Computed values

[HSE06 on r²SCAN geometries] amorphous form of Ga2O3, Ga atom (neighbours O at 1.84, 1.89, 1.94, 2.00 and 2.05 Å; nearest metal Ga at 3.04 Å; 2.52 Å from the defect) at interstitial H (charge +1; as a hydroxyl; nearest metals Ga at 2.4 Å, Ga at 2.5 Å, Ga at 3.0 Å, Ga at 3.1 Å and Ga at 3.2 Å) (remark: such values missed their lab check; a learned potential made the glass): quadrupole coupling C_Q of ⁷¹Ga = -12.4 MHz, field-gradient asymmetry η = 0.78
[HSE06 on r²SCAN geometries] amorphous form of InGaZnO4, Ga atom (with a share of the trapped electrons; neighbours O at 1.85, 1.93 and 1.94 Å; nearest metal Zn at 2.40 Å; 1.7 Å from the defect) at an O vacancy holding one H (charge -1; as H on metal; the missing O was bonded to 1 In, 1 Ga and 1 Zn; nearest metals Ga at 1.7 Å, Zn at 1.7 Å, In at 2.4 Å, Ga at 2.6 Å and In at 2.9 Å) (remark: such values missed their lab check; a learned potential made the glass; it may ionize in a larger cell; metals trap two of the electrons, and in HSE06 such forms are almost never as stable as charge +1): quadrupole coupling C_Q of ⁷¹Ga = -20.8 MHz, field-gradient asymmetry η = 0.84
[HSE06 on r²SCAN geometries] amorphous In-Ga-Zn-O (In:Ga:Zn = 3:2:1), Ga atom (bonded to 4 O; 3.22 Å from the defect) at interstitial H (charge +1; as a hydroxyl; nearest metals Ga at 2.4 Å, In at 2.5 Å, In at 2.8 Å, In at 2.9 Å and In at 3.0 Å) (remark: such values missed their lab check; a learned potential made the glass): quadrupole coupling C_Q of ⁷¹Ga = 11.6 MHz
[LAK on r²SCAN geometries] amorphous Ga-Zn oxide (Ga:Zn = 5:1), Ga atom (neighbours O at 1.80, 1.86 and 1.94 Å; H at 1.55 Å; nearest metal Ga at 2.84 Å; 1.55 Å from the defect) at interstitial H (charge -1; as H on metal; nearest metals Ga at 1.5 Å, Zn at 2.1 Å, Ga at 2.5 Å, Ga at 2.8 Å and Ga at 2.9 Å) (remark: such values missed their lab check; a learned potential made the glass; usually not the lowest form at this charge): quadrupole coupling C_Q of ⁷¹Ga = 26.2 MHz, field-gradient asymmetry η = 0.38
[HSE06 on r²SCAN geometries] amorphous Ga-Zn oxide (Ga:Zn = 1:2), Ga atom (bonded to 4 O; 3.72 Å from the defect) at an O vacancy with one H 2.1 Å away (charge +1; as H on metal; the missing O was bonded to 3 Ga; the metals nearest to the vacant site are Ga at 1.9 Å, Ga at 2.2 Å, Ga at 2.4 Å, Zn at 2.6 Å and Zn at 2.7 Å) (remark: such values missed their lab check; a learned potential made the glass; the sign means little, as η is near 1): quadrupole coupling C_Q of ⁷¹Ga = -13.3 MHz
[DFT-r2SCAN] amorphous Ga-Zn oxide (Ga:Zn = 1:5), Ga atom (with a share of the trapped electrons; neighbours O at 1.84, 1.86 and 1.95 Å; nearest metal Ga at 2.41 Å; 2.73 Å from the defect) at interstitial H (charge -1; as a hydroxyl; nearest metals Ga at 2.3 Å, Zn at 2.6 Å, Zn at 2.7 Å, Ga at 2.7 Å and Ga at 3.4 Å) (remark: such values missed their lab check; a learned potential made the glass; metals trap two of the electrons, and in HSE06 such forms are almost never as stable as charge +1; the sign means little, as η is near 1): quadrupole coupling C_Q of ⁷¹Ga = -23.1 MHz, field-gradient asymmetry η = 0.90
[r²SCAN with semicore states] a-In-Ga-O (cation ratio In:Ga = 1:2), Ga atom (bonded to 4 O at 1.84 to 1.93 Å), quenched, defect-free, sample ID 6 (remark: such values missed their lab check; a learned potential made the glass): quadrupole coupling C_Q of ⁷¹Ga = 23.3 MHz
[HSE06 on r²SCAN geometries] a-In-Ga-O (cation ratio In:Ga = 1:5), Ga atom (neighbours O at 1.86, 1.89 and 1.93 Å; H at 1.53 Å; nearest metal Ga at 3.12 Å; 1.53 Å from the defect) at interstitial H (charge -1; as H on metal; nearest metals Ga at 1.5 Å, Ga at 2.7 Å, Ga at 2.8 Å, Ga at 2.9 Å and Ga at 3.1 Å) (remark: such values missed their lab check; a learned potential made the glass; usually not the lowest form at this charge): quadrupole coupling C_Q of ⁷¹Ga = -29.6 MHz, field-gradient asymmetry η = 0.33
[DFT-r2SCAN] amorphous In-Ga-Zn oxide (In:Ga:Zn = 1:1:2), Ga atom (bonded to 4 O; 3.87 Å from the defect) at interstitial H (charge -1; as a hydroxyl; nearest metals Ga at 2.3 Å, Zn at 2.4 Å, In at 3.0 Å, Ga at 3.1 Å and In at 3.1 Å) (remark: such values missed their lab check; a learned potential made the glass; it may ionize in a larger cell; metals trap two of the electrons, and in HSE06 such forms are almost never as stable as charge +1): quadrupole coupling C_Q of ⁷¹Ga = 8.9 MHz, field-gradient asymmetry η = 0.71
[LAK on r²SCAN geometries] a-In-Ga-O (cation ratio In:Ga = 1:1), Ga atom (bonded to 5 O; 2.92 Å from the defect) at interstitial H (charge -1; as H on metal; nearest metals In at 1.8 Å, Ga at 2.9 Å, Ga at 3.0 Å, Ga at 3.2 Å and Ga at 3.3 Å) (remark: such values missed their lab check; a learned potential made the glass; usually not the lowest form at this charge): quadrupole coupling C_Q of ⁷¹Ga = 17.3 MHz
[LAK on r²SCAN geometries] amorphous In-Ga-Zn-O (In:Ga:Zn = 1:3:6), Ga atom (neighbours O at 1.83, 1.85 and 1.92 Å; H at 1.58 Å; nearest metal Ga at 2.94 Å; 1.58 Å from the defect) at an O vacancy holding one H (charge -1; as H on metal; the missing O was bonded to 1 Ga and 3 Zn; nearest metals Ga at 1.8 Å, Zn at 2.0 Å, Zn at 2.0 Å, Zn at 2.6 Å and In at 3.3 Å) (remark: such values missed their lab check; a learned potential made the glass; it may ionize in a larger cell; metals trap two of the electrons, and in HSE06 such forms are almost never as stable as charge +1): quadrupole coupling C_Q of ⁷¹Ga = 10.7 MHz, field-gradient asymmetry η = 0.71
[DFT-r2SCAN] amorphous Ga-Zn oxide (Ga:Zn = 2:1), Ga atom (bonded to 4 O; 3.91 Å from the defect) at an O vacancy (charge 0; the missing O was bonded to 3 Ga; nearest metals Ga at 1.3 Å, Ga at 1.8 Å, Ga at 2.9 Å, Zn at 3.4 Å and Ga at 3.5 Å) (remark: such values missed their lab check; a learned potential made the glass; includes a lasting rearrangement of the glass; the sign means little, as η is near 1): quadrupole coupling C_Q of ⁷¹Ga = 10.0 MHz, field-gradient asymmetry η = 0.98
[LAK on r²SCAN geometries] amorphous In-Ga-Zn oxide (In:Ga:Zn = 2:3:1), Ga atom (bonded to 4 O; 3.96 Å from the defect) at an O vacancy holding one H (charge -1; as H on metal; the missing O was bonded to 3 In and 1 Ga; nearest metals Ga at 2.0 Å, In at 2.3 Å, In at 2.3 Å, In at 2.4 Å and Ga at 2.8 Å) (remark: such values missed their lab check; a learned potential made the glass; it may ionize in a larger cell; metals trap two of the electrons, and in HSE06 such forms are almost never as stable as charge +1; includes a lasting rearrangement of the glass): quadrupole coupling C_Q of ⁷¹Ga = 18.4 MHz
[DFT-r2SCAN] amorphous In-Ga-Zn-O (In:Ga:Zn = 1:3:2), Ga atom (bonded to 4 O; 3.67 Å from the defect) at an O vacancy with one H 3.8 Å away (charge -1; as H on metal; the missing O was bonded to 3 Ga; the metals nearest to the vacant site are Ga at 1.4 Å, In at 2.1 Å, Zn at 2.4 Å, Ga at 3.3 Å and Ga at 3.4 Å) (remark: such values missed their lab check; a learned potential made the glass; metals trap two of the electrons, and in HSE06 such forms are almost never as stable as charge +1): quadrupole coupling C_Q of ⁷¹Ga = -17.3 MHz, field-gradient asymmetry η = 0.70
[r²SCAN with semicore states] a-Ga-Zn-O (cation ratio Ga:Zn = 1:1), Ga atom (bonded to 4 O at 1.81 to 1.88 Å) (the lower in coupling of 2 such), quenched, defect-free, sample ID 7 (remark: such values missed their lab check; a learned potential made the glass; the sign means little, as η is near 1): quadrupole coupling C_Q of ⁷¹Ga = -10.5 MHz
[HSE06 on r²SCAN geometries] amorphous In-Ga-Zn-O (In:Ga:Zn = 2:1:2), Ga atom (bonded to 6 O; to 5 O without the defect; 2.45 Å from the defect) at interstitial H (charge +1; as a hydroxyl; nearest metals Zn at 2.3 Å, Ga at 2.5 Å, Zn at 2.5 Å, In at 2.7 Å and Ga at 2.9 Å) (remark: such values missed their lab check; a learned potential made the glass): quadrupole coupling C_Q of ⁷¹Ga = -12.7 MHz